compound & space group & system & theory & remark & result \\
\hline
AsF$_5$Fr$_2$O & I4mm & neutral F vacancy (V$_{F}$) (site 1 of 2), supercell of 36 atoms & v2-sregTM & - & total spin moment m$_s$ of the cell 1.005 μB; maximum spin magnetic moment on a single atom 0.278 μB \\
La2Pd4Ge3Si & P-4m2 & neutral Pd vacancy (site 1 of 3), 30-atom cell, from the pure elements & optB88-vdW & doubtful: it includes the strain energy of another functional's geometry & ΔE$_f$ 1.53 eV \\